Simulation summary

| compound | space group | system | experiment | method | result |
|---|---|---|---|---|---|
| tetragonal Be₃SiAs₂Te₂ | I4̄2d, No. 122 | - | - | HSE06 | calculated lowest direct bandgap 1.59 eV; calculated electronic band gap Eg with SOC included 1.38 eV |
| zinc-blende magnesium monosulfide | - | - | - | HSE06 | calculated energy band gap 4.55 eV |
| monoclinic AgCu₂Sc₃Se₆ | C2/m, No. 12 | (001) facet | - | r²SCAN | ionization potential (IP) 4.59 eV |
| tetragonal Zr₂Pd₃Hg | P4mm, No. 99 | - | - | r²SCAN | ρ 10.75 g cm⁻³; energy above the lowest-energy combination of other phases -26 meV/atom; density of states at the Fermi energy 0.47 per eV per atom |
| TlCuO | I-4m2 | temperature: 600, bands: hse06, carriers: electrons, doping: 19 | - | AMSET without the carriers' screening of phonons (r²SCAN's bands fitted to HSE06's, with spin-orbit coupling) | AMSET electron drift mobility at T = 600 K 12 cm² V⁻¹ s⁻¹; μe (AMSET, 600 K, second-best axis) 12 cm² V⁻¹ s⁻¹; relative contribution of polar optical phonons to electron scattering in the pure crystal at 600 K 99 %; electron POP scattering rate at 600 K (undoped crystal) 218.9 per ps; AMSET-calculated mobility at 600 K for an electron concentration of 10¹⁹ cm⁻³ 11 cm² V⁻¹ s⁻¹; electrical conductivity at an electron concentration of 10¹⁹ cm⁻³ and 600 K (AMSET) 18 S/cm |
| cubic Y₂Pt₂O₇ | Fd3̄m, No. 227 | temperature: 300, grain: 50, mass of: Pt, mass: 106.4 | - | Boltzmann equation in PET-MAD, on a structure that the potential relaxed and DFT didn't, with Pt's mass set to 106.4 | off-diagonal share of the phonon thermal conductivity at 300 K (BTE, machine-learned force field, mass of one atomic species changed) 2.76 %; proportion of heat-carrying phonon scattering due to 4-phonon interactions at 300 K (Peierls-Boltzmann equation, machine-learning force field, one element assigned a different mass) 5.0 %; mean free path above which phonons carry half of the heat at 300 K (Boltzmann transport equation, machine-learned potential, altered mass for one element) 170.5 nm; a-axis lattice thermal conductivity at 300 K (BTE, machine-learned potential, atomic mass of one element modified) 19.16 W/m-K; κph,b (300 K, BTE with an ML potential, modified mass for one atomic species) 19.16 W/m-K; c-axis κL at 300 K (MLIP, phonon BTE, one element's mass modified) 19.16 W/m-K |
| monoclinic CrVO₂(OH)₂ | P2₁/c, No. 14 | (101̄) facet | - | r²SCAN+rVV10 | ionization potential (IP) 3.87 eV |
| rhombohedral Ti₄SiN₃ | R3̄m, No. 166 | (101̄4) facet | - | r²SCAN | surface energy 1.64 J m⁻² |
| chalcopyrite BeSnAs₂ | - | - | - | perturbation theory (r²SCAN) | ε∞ used in AMSET 11.5 |
| Zr8Ta3SbO26 | Pnc2 | temperature: 300 | - | r²SCAN | 4ph scattering rate Γ_4ph normalised by the total rate for heat-carrying modes at 300 K (BTE with r2SCAN force constants) 7.5 %; Λ50 at 300 K (phonon BTE, r2SCAN) 15.7 nm |
| hexagonal indium(II) telluride | P6₃/mmc, No. 194 | - | InTe (I4/mcm): formation enthalpy -17.2 kcal/mol (298 K) | r²SCAN+rVV10 | heat of formation -0.44 eV/atom |
| monoclinic MnTi₂O₅ | C2/c, No. 15 | - | - | derived from displacements and Berry phases for the dielectric response (r²SCAN) | ω_min of the polar optical modes 127 1/cm |
| tetragonal In₂BiTe | P4/mmm, No. 123 | spin-orbit: if heavy | - | Eliashberg theory (on r²SCAN's linear response, with PBEsol's spin-orbit correction) | Tc (isotropic Migdal–Eliashberg) 3.4 K; superconducting transition temperature from anisotropic Eliashberg theory in r2SCAN, including any correction for spin-orbit coupling 3.5 K; electron-phonon coupling constant 0.85; logarithmic average phonon frequency ω_log in r2SCAN, including any spin-orbit correction 7.0 meV; Sommerfeld coefficient γ (r2SCAN, SOC-corrected where applicable) 7.47 mJ/(mol K²); clean-limit λL (r2SCAN, SOC-corrected where applicable) 48 nm |
| tetragonal TaNi₂B₂ | I4/mmm, No. 139 | (103) facet | - | r²SCAN | surface energy 2.85 J m⁻² |
| orthorhombic WNiB | Pnma, No. 62 | - | - | r²SCAN | ρ 13.72 g cm⁻³; energy above the lowest-energy combination of other phases 14 meV/atom; cohesive energy 6.64 eV/atom; density of states at the Fermi energy 0.55 per eV per atom |
| rhombohedral In₃Te₄ | R3̄m, No. 166 | - | - | r²SCAN+rVV10 | mean atomic volume 31.0 Å^3/atom |
| trigonal YbBe₂P₂ | P3̄m1, No. 164 | - | - | HSE06 | calculated lowest direct bandgap 1.23 eV |
| tetragonal LiRhPdSb | P4/nmm, No. 129 | - | - | r²SCAN | heat of formation -0.60 eV/atom |
| Cs2GeSbS4I | P21 | - | - | HSE06 | calculated energy band gap 2.74 eV |
| tetragonal Ca₃Mg₆SnGeSi₃ | P4mm, No. 99 | - | - | r²SCAN | mean atomic volume 23.1 Å^3/atom |
| monoclinic Li₄Al₃Ti₃Nb₅O₂₅ | Cm, No. 8 | - | - | r²SCAN | total magnetic moment per atom 0.00 μB/atom |
| fluorite-type SnO2 | Fm-3m | - | SnO2 (cassiterite, P42/mnm): formation enthalpy -580.74 kJ/mol, or -2.0063 eV/atom (298 K) | r²SCAN | heat of formation -1.59 eV/atom |
| orthorhombic Cs₂CuVTe₃S | Pca2₁, No. 29 | - | - | r²SCAN | total magnetic moment per atom 0.00 μB/atom |
| monoclinic Pb₅Cu₂Se₆ | C2/m, No. 12 | wavelength: 248 | - | HSE06 with independent particles | optical absorption coefficient at 248 nm (HSE06 bands) 125.00 per μm; ion-clamped IPA dielectric constant computed on HSE06 bands 14.10 |